DFT results

At the B2GP-PLYP-D3(BJ)//ωB97X-D3(BJ) level, the gas-phase ion-pair formation e⁻ + tBuOH → tBu⁺ + OH⁻ + e⁻ (parent molecule: tert-butanol) (remark: not checked against measurements) shows a thermochemical threshold at 0 K of 8.92 eV.
According to r2SCAN+rVV10, the reaction GeH4(g) → GeH3* + H* (dissociative adsorption) at the two atoms of one dimer (bare Si and bare Si) on clean Si(001)-2×1 having a lone tin atom in the subsurface position just under the site (2.36 nm² cell) has a difference in zero-point energy between the transition state and the adsorbed state of -0.02 eV, a ZPE contribution to the saddle-point energy relative to the separated reactants of 0.00 eV, a zero-point energy correction to the adsorption energy before reaction of 0.03 eV and a zero-point vibrational contribution to the energy of reaction, with the separated reactants as the zero of energy and the product as the final state of 0.05 eV.
According to transition-state theory on optB88-vdW//r2SCAN+rVV10, TiCl4 adsorbed on native-oxide model for ruthenium consisting of a disordered RuO2 layer on Ru(0001) with 3.8 OH per square nanometre (1.57 nm² cell) (remark: not checked against measurements; a structure isn't fully relaxed; its electronic state is in doubt; one patch of a glass that a learned potential made; the reference surface relaxed to a lower form) has an activation energy of non-dissociative desorption at 250 °C (Arrhenius) of 2.06 eV, a log10(k_des/s⁻¹) for molecular desorption at 150 °C of -7.4, a log10(k_des/s⁻¹) for molecular desorption at 250 °C of -2.7, a log10(k_des/s⁻¹) for molecular desorption at 350 °C of 0.5 and a log10(k_des/s⁻¹) for molecular desorption at 450 °C of 2.8.
According to harmonic transition-state theory on RPBE//rev-vdW-DF2, the reaction Ir(CO)3* + AlH3Cl* → IrH(CO)3* + AlH2Cl* on Al/Ir-terminated IrAl(110) (remark: a bond is so stretched that an adsorbate may be little more than its pieces) has a lg(kf/s⁻¹) at 200 °C, site-normalised, unit coverages of 5.0, a lg(kf/s⁻¹) at 300 °C, site-normalised, unit coverages of 6.4, a lg(kf/s⁻¹) at 400 °C, site-normalised, unit coverages of 7.4 and a log10 of the reverse rate constant in s⁻¹ at 300 °C, per site at unit coverages of 3.5.
At the r2SCAN + T-matrix and Boltzmann transport level, a substitutional ruthenium impurity at the silicon site (Ru_Si) in 4H-silicon carbide (4H polytype, hexagonal (h) Si site, neutral, averaged over directions) (remark: this method missed its lab check; rough, as it's largely extrapolated to long waves) shows a κ_lat(300 K) at a defect concentration of 1×10²¹ cm⁻³ of 64.2 W/(m K).
At the transition-state theory on HSE06-D3(BJ)//r2SCAN+rVV10 level, the reaction Mo(CO)6 → MoC6O6(NH2)* (in which the surface's Si-N bond parts, with what it took from the surface in brackets) at a full inhibitor layer of 2,2,6,6-tetramethyl-3,5-heptanedione (enol) (bound by Hthd + NH2* → C11H19O2* + NH3; 1.7 per nm²) on non-crystalline Si3N4 with 4.3 surface NH2 and 4.3 surface NH per square nanometer (1.16 nm² cell, gas at 10 Pa) (remark: not checked against measurements; from a constrained structure, not a true saddle; its edge-sharing tetrahedra may be unusually reactive; one patch of a glass that a learned potential made; the slab has a lower form; with estimated vibrations) shows a common logarithm of the forward reaction rate coefficient (per second, from the adsorbed state) at 250 °C of -32.6.
According to r²SCAN, a substitutional cobalt impurity at the nitrogen site (Co_N) in hexagonal vanadium nitride (VN) in P-6m2, No. 187 (remark: not checked against measurements) has a solution energy of Co relative to bulk Co and N2 of 7.85 eV.
According to r2SCAN on r2SCAN+rVV10 geometries, a C atom (in C2H6N; bonded to 3 H and N; one of 4 alike) of reacted Sn(NMe2)4 (split into C4H12Cl2N2Sn (with Cl2 from the slab, with no bond to the surface) and 2 × C2H6N (on Si)) on Si(100)-(2×1), with one Cl on each dimer atom (coverage 0.85 per nm²) (remark: other products may be lower) has a ground-state Bader charge of C of 0.43 e, a Bader charge of C with the core hole (hole charge included) of -0.77 e, an extra electrons in the adsorbate's Bader volumes with the core hole relative to the ground state (overestimate of charge transfer) of 0.20 and a peak-to-peak variation of the initial-state carbon 1s shift among like atoms of 0.44 eV.
According to r2SCAN ΔSCF, Cl on O's site next to Si on Al's site in α-Al2O3 in R-3c (charge 0, atom: Si with 3 O at 1.71 to 1.74 Å, part of the defect) (remark: such values missed their lab check; the frozen core may make Si's shifts 10 to 20% too large) has a Si 2p XPS chemical shift vs. Si on the Al site (q = +1) of -3.14 eV, a Si 2p initial-state CLS vs. Si_Al (q = +1) of -3.06 eV and a final-state component of the Si 2p CLS (vs. Si_Al with q = +1) of -0.08 eV.
At the PBE0-D3(BJ)/SMD//B3LYP-D4 level, F⁻-induced Si–O bond scission in the SiO2 model cluster SiF3-OSi(OH)F2 in water (3 further explicit waters, etchant at 1 mol/L, associative path) (remark: this method missed its lab check) shows a reactant-complex free energy at 25 °C, referenced to the free reactants of 8.2 kJ/mol, a ΔG for forming the first intermediate, an adduct, from the separate reactants at 25 °C of -40.0 kJ/mol, a ΔG‡ of TS2 (Si–F bond making with H transfer, 25 °C) measured from the separated reactants of 8.3 kJ/mol, a Gibbs free energy change from the separated reactants to the second intermediate, an adduct, at 25 °C of 2.6 kJ/mol, a Gibbs free energy change for forming the third intermediate (adduct) from the isolated reactants at 25 °C of -15.4 kJ/mol and a G_rel of the product complex (25 °C, reference: infinitely separated reactants) of -43.0 kJ/mol.
According to PBEsol, tetragonal molybdenum disilicide (MoSi2) in I4/mmm, No. 139 (C11b structure, in hydrostatic tension) has a hydrostatic tensile stress at a mean linear strain of 12% of 33.5 GPa and a hydrostatic tensile stress at a mean linear strain of 14% of 33.0 GPa.
At the LAK on r2SCAN geometries level, carbon-doped InP (F-43m) with a dopant concentration of 7.3×10²⁰ atoms/cm³ (3.7% of the indium replaced) (periodic array of neutral dopants, at the undoped r2SCAN+rVV10 lattice, site symmetry 3m, no spin-orbit coupling) (remark: not checked against measurements; another form is close in energy, and other methods may prefer it) shows a ΔE_VBM (doped minus undoped, host cores aligned) of 0.047 eV, a Bloch spectral weight of the VB edge of 77 %, a C contribution to the valence band maximum of 2.4 % and a difference in valence band edge energy between spin channels (minority minus majority) of -0.098 eV.
At the HSE06 on r2SCAN geometries level, the recoil ejection of CH3 from the surface of amorphous SiO2 with 4.1 Si-CH3 per nm² (kick along the outward normal to the group CH3 as a whole, which has 1 C-Si bond to the surface and whose C lies 0.82 Å below the highest atom, 1.45 nm² cell at 0 K) (remark: not checked against measurements; a learned potential made the glass) shows a ΔE for removal of neutral CH3 to infinity (all atoms frozen) of 4.51 eV.
At the r2SCAN+rVV10//rev-vdW-DF2 level, scission of chemisorbed Nb(CH3) into adsorbed Nb and adsorbed CH3 on Si-terminated NbSi2(10-12) (remark: this method puts whole depositions too far uphill; the surface itself rearranges) shows a reaction energy at infinite separation of the adsorbed species of -0.36 eV.
At the ωB97M-V//PBE0-D3(BJ) in PySCF level, the gas-phase reaction Ir(acac)(CO)2 → Ir(acac)(CO) + CO (acac: acetylacetonate) (remark: not checked against measurements) shows a molar reaction enthalpy at 298 K of 267.6 kJ/mol.
According to r2SCAN with HSE06 band edges, a substitutional phosphorus impurity at the oxygen site (P_O) in triclinic HZO (HfZrO4) in P-1, No. 2 (an ordered alloy, on the 2i site with 1 Hf + 2 Zr + 1 O neighbours at a mean 2.20 Å) (remark: this method missed its lab check on levels) has a ZPL for capture of a valence-band hole (initial charge state -1) of 3.16 eV, a reorganization energy for hole capture by the q = -1 defect of 0.97 eV, a mean phonon energy Eph for capture of a hole by the -1 charge state of 56 meV, a lower bound to the Huang-Rhys S factor for hole capture at a centre in charge state -1 of 17.5, a classical nonradiative hole-trapping barrier (defect charge -1 before capture) of 1.22 eV and an emission linewidth at 300 K for hole capture by the -1 charge state of 0.62 eV.
At the RPBE-D3//r2SCAN+rVV10 level, Mo(NMe2)4 adsorbed on bare Cu2O(111) (coverage 0.81 per nm², intact) (remark: not checked against measurements; partly dissociated, with a bond stretched by over 18%) shows an adsorption energy (negative if bound) of -3.53 eV.
According to rev-vdW-DF2, (CH3)2NNH2* on N-precovered Rh(111), 6.0 N nm⁻² (1.01 nm² cell) (remark: this method missed its lab check on clean surfaces; the layer has a lower arrangement that the search missed) has an adsorption energy E_ads (negative = bound) of -1.74 eV and an E_ads − E_ads(clean surface), positive if weaker of -0.04 eV.
According to r2SCAN+rVV10, the reaction GeCl4(g) → GeCl3* + Cl* (dissociative adsorption) at neighbouring atoms of two dimers in one row (bare Ge and bare Ge) on otherwise H-passivated Si(001)-2×1 surface (2.36 nm² cell) has a d(Ge–Ge) at the TS (bond formed) of 2.99 Å, a R(Cl-Ge) in the transition-state geometry, new bond of 3.53 Å, a R(Ge-Cl) in the transition-state geometry, bond broken of 2.16 Å and a lower bound on the magnitude of the imaginary frequency at the transition state of 97 cm^-1.
At the B2GP-PLYP-D3(BJ)//ωB97X-D3(BJ) level, gaseous Rh(NMe2)2 (name: bis(dimethylamido)rhodium) (remark: not checked against measurements) shows an IE_v of 7.37 eV and an EA_vert of 1.05 eV.
According to ωB97M-V without VV10//ωB97X-D3(BJ), gaseous AlFBr2 (name: dibromofluoroaluminium) has a molecular dipole moment of 0.65 D.
According to RPBE//rev-vdW-DF2, the reaction H2O* + O* → 2 OH* on Si-terminated IrSi(011) (axes b < a < c) (remark: not checked against measurements) has a reaction energy at infinite separation of the adsorbed species of -2.08 eV.
At the LAK on r2SCAN geometries level, an O atom (neighbours Ga at 1.87 Å (which has 5 O), Ga at 1.89 Å (5 O), Ga at 1.93 Å (3 O); 2.9 Å from the defect) at an O vacancy (charge +1; the missing O was bonded to 3 Ga; nearest metals Ga at 1.6 Å, Ga at 2.8 Å, Ga at 2.9 Å, Ga at 3.2 Å and Ga at 3.3 Å) in amorphous-phase Ga2O3 (remark: not checked against measurements; a learned potential made the glass; this form is never the stable one in HSE06) shows a one-third of the trace of the ¹⁷O hyperfine tensor of -39.7 MHz, a ¹⁷O HFC tensor principal value of least magnitude of -29.3 MHz, a principal value of A(¹⁷O) with the second-largest magnitude of -29.7 MHz and a largest-magnitude principal value of the ¹⁷O hyperfine tensor of -60.2 MHz.
At the LDA level, SnS-type monolayer SnS (at +2% strain along the zigzag axis with the other axis held, relaxed from a polar start) (remark: not checked against measurements; the polar form has no barrier to reversal; another form is lower than the polar one) shows an armchair lattice constant of 4.028 Å, a lattice parameter (zigzag) of 4.081 Å, a thickness measured from the bottom atomic plane to the top atomic plane of 2.81 Å, a polar displacement of the metal atoms along the armchair direction of 0.128 Å, an in-plane 2D electric polarization of 120 pC/m and an effective charge from the dipole moment per metal atom divided by its polar displacement of 4.8 e.
At the r2SCAN + a Boltzmann size-effect model level, hexagonal LuRh3B2 in P6/mmm, No. 191 (averaged over orientations, single crystal with fully diffuse surfaces) (remark: not checked against measurements; its bulk resistivity comes from a calculation that missed its lab check) shows a ρ(295 K) of a square wire, w = h = 5 nm of 123 μΩ·cm, a ρ(295 K) of a square wire, w = h = 10 nm of 93.4 μΩ·cm, a ρ(295 K) of a square wire, w = h = 20 nm of 78.4 μΩ·cm and a ρ(295 K) of a square wire, w = h = 50 nm of 69.7 μΩ·cm.
At the scalar-relativistic r2SCAN level, an isolated system of one neutral manganese atom and one neutral rubidium atom (lowest electronic state found, positive if the Rb end is positive) shows a net electric dipole at a pair distance of 0.25 Å of 0.76 D, a net electric dipole at a pair distance of 0.3 Å of 1.13 D, a net electric dipole at a pair distance of 0.35 Å of 2.06 D, a net electric dipole at a pair distance of 0.4 Å of 2.22 D, a net electric dipole at a pair distance of 0.45 Å of 2.81 D and a net electric dipole at a pair distance of 0.5 Å of 3.41 D.
According to harmonic transition-state theory on optB88-vdW//rev-vdW-DF2, Cl transfer from ScCp2Cl* to Al(CH3)3* to form ScCp2* and Al(CH3)3Cl* on Al/Sc-terminated Al3Sc(111) (remark: the same calculation in rev-vdW-DF2 missed its lab check on barriers; an adsorbate has partly split; a lower path, on which other bonds change too, may exist; only an estimate, as no saddle converged) has a log10 of the reverse rate constant in s⁻¹ at 300 °C, per site at unit coverages of 11.2.
According to r²SCAN, the C impurity at the Mo(110)/bcc-Ta(110) coincidence-site-lattice interface (most stable site, one solute atom per 0.63 nm², matched at 9:8 surface cells, rotated by 19.5°, Ta strained by 1.1% and 1.1%) (remark: an idealized interface, with no sites tried inside the Ta; an atom of the conductor has entered the other material) has a closest C-Ta separation at the solute atom of 2.00 Å, a closest C-Mo separation at the solute atom of 2.31 Å, a Bader charge on the C solute atom of -1.92 e and a volume of the Voronoi polyhedron around the C solute of 9.8 Å3.
According to LC-ωPBE-D3(BJ)/SMD//B3LYP-D4, the aqueous cleavage of the Si-Si bond of SiH(SiH3)(OH)-SiH3 (a cluster model of silicon) by HF (3 further explicit waters, etchant at 1 mol/L, associative path) (remark: this method missed its lab check) has a free energy of activation ΔG_act (25 °C, max. rise from reactants or any prior minimum) of 102.6 kJ/mol and a decadic logarithm of the Eyring–Polanyi rate per bond in s⁻¹ at 25 °C with etchant at 1 mol dm⁻³ of -5.2.
At the transition-state theory on r2SCAN+rVV10 level, the reaction C2H5S* + H2 → EtSH + H* at a full inhibitor layer of ethanethiol (bound by EtSH → C2H5S* + ½ H2; 6.3 per nm²) on Ru(0001) (clean surface) (1.57 nm² cell, gas at 10 Pa) (remark: this method missed its lab check on layers' densities and losses) shows an Ea for desorption of the gaseous product (Arrhenius, 250 °C) of 0.64 eV, a log10 of the prefactor of desorption of the gaseous product in s⁻¹ at 250 °C of 18.6 and a 250 °C desorption rate constant of the gaseous product, as log10(k/s⁻¹) of 12.4.
At the PBEsol level, wurtzite AlN with Be on 4.17% of the cation sites and O on 4.17% of the anion sites (stress-free, one quasi-random Al46Be2N46O2 cell, uniform polarization reversal through the layered hexagonal structure) (remark: the same calculation in r2SCAN+rVV10 missed its lab check; real films switch at far lower fields) shows a forward-switching intrinsic Ec, from the steepest gradient of the energy–polarization path of 27.2 MV/cm and an intrinsic coercive field from max. dE/dP along the path, backward switching of 27.5 MV/cm.
According to r2SCAN + Boltzmann transport with a constant relaxation time, orthorhombic NbPS in Immm, No. 71 (r2SCAN structure, axes a < b < c) (remark: this method missed its lab check on Hall coefficients for a constant mean free path; so anisotropic that a polycrystal's value can lie far from the mean) has an ordinary low-field Hall coefficient RH for B ∥ a at 295 K (negative for electrons) of 0.882 ×10⁻¹⁰ m³/C, a normal Hall coefficient at 295 K (low field along b, negative for n-type conduction) of -7.89 ×10⁻¹⁰ m³/C, a 295 K low-field ordinary Hall coefficient (B along c, electrons negative, holes positive) of -3.50 ×10⁻¹⁰ m³/C and a direction-averaged initial slope dρ_H/dB of the ordinary Hall resistivity at 295 K (negative if electron-like) of -3.50 ×10⁻¹⁰ m³/C.